Computed values

We ran r2SCAN meta-GGA on orthorhombic Ga5N2P3 (Imm2) and found that its cell volume per atom is 16.3 Å³/atom.
When a sheet of WSTe (Imm2) (1 layer) is calculated with r2SCAN meta-GGA, the calculated direct gap Eg,dir is 1.371 eV.
We ran r2SCAN meta-GGA on Mn3Cr4Fe3CoSi5 (R3m) (remark: doubtful) and found that its density of states N(E) averaged over approximately EF ± 0.4 eV is 0.291 states/eV per atom, its spin polarization P close to the Fermi level is 83.64 %, its maximum site-projected spin moment is 3.337 Bohr magnetons and its E_mix (ref. Mn3Cr5Fe3Si5 and Mn3Fe3Co5Si5, both R3m) is -11.81 meV per atom.
We ran GGA-PBEsol on the (101) surface of tetragonal BaMn2Bi2 (I4/mmm) (4.3 Å thick film) (remark: not the ground state) and found that its density of states N(E) averaged over approximately EF ± 0.2 eV is 0.801 states/eV per atom, its spin polarization P close to the Fermi level is -10.82 % and its maximum site-projected spin moment is 3.683 Bohr magnetons.
We ran r2SCAN meta-GGA on triclinic Ti6CN2O3 (P-1) and found that its density of states N(E) averaged over approximately EF ± 0.4 eV is 0.405 states/eV per atom.
We ran r2SCAN+D3(BJ)-ATM on In at the Zn position (In_Zn) in tetragonal ordered Mg0.5Hg0.25Zn0.25Te (P-4m2) (on 1 of 4 sublattice sites) (remark: doubtful) and found that its substitution energy is 0.77 eV.
When In at the Ge position (In_Ge) in monoclinic RbGeFBr2 (P2_1/m) (on 1 of 6 sublattice sites) is calculated with r2SCAN meta-GGA, the M_tot per cell is 1 Bohr magnetons and the maximum site-projected spin moment is 0.135 Bohr magnetons.
We ran HSE06 hybrid DFT on the (100) surface of GaAl4Sb5 (I-4m2) (8.7 Å film) and found that its calculated direct gap Eg,dir is 1.566 eV. Measurements on Al0.8Ga0.2Sb (alloy, F-43m) find a band gap of 1.49 eV (300 K, cast ingot, p-type 8.6e17 to 2.8e18 cm-3, optical).
We ran r2SCAN+SOC on the (100) surface of orthorhombic LaZrCu (Cmcm) (10.1 Å thick film) (remark: doubtful: it includes the strain energy of another functional's geometry) and found that its surface energy γ is 1.16 J m-2.
We ran r2SCAN meta-GGA on neutral H at an interstitial site (H_i) in trigonal CoPbO6At (P312) (relative to the pure elements, supercell of 27 atoms) and found that its formation energy is 2.41 eV.
We ran r2SCAN meta-GGA on Zn substituting for Ga (site 1 of 2) in Ga3AlN2P2 (Amm2) (1 in 18) and found that its lattice parameter a is 3.454 Å, its unit-cell parameter b is 7.073 Å, its cell parameter along the c axis is 9.989 Å, its mean distance between the dopant and its 4 nearest neighbours is 2.215 Å and its ΔV_atom/V_atom is -0.181 %.
When a neutral Zn-on-Ag antisite (Zn_Ag) (next to 9 Ag and 3 Au) in trigonal Au3Ag7Zn (P3) (33-atom simulation cell) is calculated with r2SCAN meta-GGA, the average displacement of first-nearest-neighbor atoms away from the defect site is -0.029 Å and the largest displacement of a host atom is 0.052 Å.
We ran WC on Sb at the P position (Sb_P) (next to 3 Mo and 3 W) in trigonal TaW2MoP4 (P3m1) (on 1 of 16 sublattice sites) (remark: doubtful: it includes the strain energy of another functional's geometry) and found that its substitution energy is 3.17 eV.
We ran HSE06 hybrid DFT on rhombohedral NiAgF2 (R-3m) and found that its calculated VBM–CBM gap is 0.00 eV.
We ran GGA-PBEsol on a neutral Hf vacancy (V_Hf) in rhombohedral CaHf2Ni9 (R-3m) (relative to the pure elements, supercell of 36 atoms) and found that its formation energy is 3.21 eV.
We ran r2SCAN meta-GGA on Mn substituting for Ni in BiNiF6 (R-3) (1 in 4) and found that its lattice parameter a is 5.245 Å, its cell parameter along the c axis is 14.49 Å, its mean distance between the dopant and its 6 nearest neighbours is 1.812 Å and its ΔV_atom/V_atom is -0.649 %.
We ran r2SCAN meta-GGA on a neutral Cu vacancy (V_Cu) in orthorhombic Ba2CuSn3 (Fmmm) (24-atom simulation cell) and found that its density of states N(E) averaged over approximately EF ± 0.4 eV is 0.435 states/eV per atom.
When Pb at the Si position (Pb_Si) (site 2 of 2) in orthorhombic ordered Sn0.25Si0.25Ge0.5 (C222) (8.33% Pb doping) is calculated with HSE06 hybrid DFT, the calculated largest spacing between adjacent energy levels near the Fermi level is 0.765 eV and the calculated gap between the highest occupied and lowest unoccupied levels is 0.765 eV.
We ran r2SCAN meta-GGA on P at the Se position (P_Se) (site 5 of 7) in monoclinic Y4ScSe7 (Cm) (on 1 of 21 sublattice sites) and found that its substitution energy is 0.91 eV.
We ran r2SCAN meta-GGA on orthorhombic ordered Cd0.75Zn0.25S0.25Te0.75 (Amm2) and found that its cell volume per atom is 30.7 Å³/atom.
When Sr substituting for La in Mg9LaY2 (R-3m) (1 in 4) is calculated with HSE06 hybrid DFT, the substitution energy is 0.22 eV.
We ran r2SCAN+SOC on tetragonal CsTl2NbTe4 (I-42m) (remark: doubtful) and found that its conduction-band effective mass is 2.13 m0.
We ran HSE06 hybrid DFT on the (10-10) surface of trigonal Cu4Zn3Al2 (P-3m1) (14.3 Å thick film) (remark: doubtful: the cells may differ in a second way, such as a distortion that only some of them made, so their differences needn't come from the stated change) and found that its density of states N(E) averaged over approximately EF ± 0.2 eV is 0.254 states/eV per atom.
We ran r2SCAN meta-GGA on tetragonal ordered Zr2.5Ti0.5Zn2 (P4/mmm) and found that its density of states N(E) averaged over approximately EF ± 0.4 eV is 0.752 states/eV per atom.
When orthorhombic MgCd2CuO4 (Cmmm) is calculated with HSE06 hybrid DFT (remark: doubtful: it includes the strain energy of another functional's geometry), the formation energy from the elements is -1.28 eV/atom.
When Ge at the Al position (Ge_Al) in hexagonal LaGaAl (P6_3/mmc) (on 1 of 8 sublattice sites) is calculated with PET-MAD-S 1.6 (machine-learned potential), the substitution energy is -0.56 eV.
When Sr3HfRu2O9 (P-3m1) is calculated with GGA-PBEsol, the formation energy from the elements is -2.38 eV/atom.
When PdPtNi2Si4 (Pm) is calculated with r2SCAN meta-GGA, the formation energy from the elements is -0.53 eV/atom.
We ran r2SCAN meta-GGA on S at the N position (S_N) (site 2 of 2) in beta-tantalum heminitride (on 1 of 9 sublattice sites) and found that its substitution energy is 3.15 eV.
We ran GGA-PBEsol on the (101) surface of tetragonal U2BiN2 (I4/mmm) (3.7 Å thick film) and found that its magnetic moment is 0.61 μB/atom.
When tetragonal Np2Pt2In (P4/mbm) is calculated with DFT-LDA, the density of states N(E) averaged over approximately EF ± 0.2 eV is 3.397 states/eV per atom, the spin polarization P close to the Fermi level is 79.92 % and the maximum site-projected spin moment is 3.403 Bohr magnetons.
We ran GGA-PBEsol on the (110) surface of TaRuO4 (I41md) (9.6 Å film) (remark: doubtful) and found that its surface energy γ is 1.51 J m-2.